## HgNa2Te2 [P21/m, #11], cell parameters taken from In2HgTe2
r2SCAN meta-GGA results
remark: without LO-TO splitting
highest optical phonon frequency at Γ: 178 cm-1

## Co2N (dicobalt nitride) [Pnnm, #58], +2.4% (001) biaxial strain
HSE06 hybrid DFT results
remark: without LO-TO splitting
highest optical phonon frequency at Γ: 621 cm-1

## BaBi2O4 [R-3m]
r2SCAN+rVV10 results
remark: without LO-TO splitting
highest optical phonon frequency at Γ: 419 cm-1

## Ti3WN4 [Cmm2, #35]
PET-OMat-S (machine-learned potential) results
remark: without LO-TO splitting
highest optical phonon frequency at Γ: 612 cm-1

## Zn3Cd4S7 [R3m, #160]
Stillinger-Weber (force field) results
remark: without LO-TO splitting
highest optical phonon frequency at Γ: 448 cm-1

## AlGa4N5 [R3m, #160]
r2SCAN meta-GGA results
remark: without LO-TO splitting
highest optical phonon frequency at Γ: 795 cm-1

## Sc2CH2 [P-3m1]
PET-OMat-S (machine-learned potential) results
remark: without LO-TO splitting
highest optical phonon frequency at Γ: 1135 cm-1

## rock-salt indium(II) selenide
PET-MAD-S 1.6 (machine-learned potential) results
remark: without LO-TO splitting
highest optical phonon frequency at Γ: 84 cm-1
lab value: InSe (γ (3R), R3m): highest zone-centre phonon = 225 cm⁻¹ (single crystal, A1 nonpolar mode, Raman scattering)